Simulation summary

HSE06 gives O₃Rb₂Zn₂ [#12] a cell volume per atom of 16.7 Å³ per atom.
r2SCAN+D4 gives Ge₄STe₃ [#160] an E_f of -0.06 eV atom⁻¹.
HSE06 predicts that CdZn3CrON4 [P1] has a calculated bandgap of 2.14 eV.
HSE06+D3 gives GaH₂O₄Tl [#14] a calculated bandgap of 2.77 eV.
r2SCAN+D4 predicts that S₂Sb [#12] has a modulus of elasticity in shear of 16 GPa and a modulus of elasticity in tension of 40 GPa.
r2SCAN+rVV10 gives Cr₅O₂₈Re₂Sc₄ [#1] a theoretical density of 3.38 g cm⁻³, a ΔE vs. competing phases of 18 meV atom⁻¹ and a cohesive energy of 5.66 eV atom⁻¹.
r²SCAN predicts that AlPtSi [#216] has a K0 of 165 GPa.
HSE06 predicts that Cu₄V₃ [#139] has a calculated bandgap of 0.00 eV.
r²SCAN predicts that the (1 0 0) facet of GeO₂ (germanium dioxide) [#60] has a specific surface energy of 1.25 J/m^2.
r²SCAN predicts that ZrFe4Si2 [Pnnm] has a cell volume per atom of 13.4 Å³ per atom.
HSE06, as a correction to r2SCAN+rVV10 predicts that Al₅C₄N₅Si₄(112̄0) surface [#156] (against: TiO2) has a HSE06 ionization potential of 4.90 eV and a HSE06 electron affinity of 3.91 eV.
r²SCAN gives a neutral O vacancy in Sr3PbGa2Ta2O12 [R-3] a total magnetic moment change ΔM upon vacancy formation of 0.00 Bohr magnetons.